DFT results

HSE06 hybrid DFT predicts that NbAs$_7$O$_{13}$ (space group R3m, No. 160) has a calculated least direct gap of 5.26 eV.